First-principles data

Q: What does DFT-r2SCAN give for TiTaSi₂ (Pm, no. 6)?
A: The formation energy from the elements is -0.4 eV/atom.